First-principles data

Task: estimate the r2SCAN meta-GGA result for a hydrogen interstitial paired with an oxygen vacancy (Hᵢ–V(O)) in monoclinic HfO₂ (space group P2₁/c) (remark: the atom fills the vacancy).
Answer: complex binding energy for V(O)× + Hᵢ• ⇌ (V(O)-Hᵢ)• (isolated defects minus complex) 3.01 eV